When a surface Zr atom (bonded to 6 O, and to O of the adsorbate; 1.5 Å below the adsorbate-free surface's top heavy atom; one of 2 alike) beside intact adsorbed RuO4 on hydroxylated monoclinic ZrO2(-111), with 4.5 bridging OH per nm² (coverage 0.75 per nm²) is calculated with r2SCAN+rVV10 (remark: a bond of the surface opens), the shortest bond length Zr-O is 2.04 Å, the longest bond length Zr-O is 2.28 Å and the bond length Zr-O (to the adsorbate) is 2.28 Å.